DFT results

[RPBE on r²SCAN geometries] nickel disilicide (NiSi2) (Fm-3m, cubic), Cr diffusion by exchange with a vacancy, substituting for Ni, as a complex with a vacant Ni site (remark: the same calculation in r2SCAN missed its lab check): activation energy for diffusion with a frozen-in vacancy concentration = 2.93 eV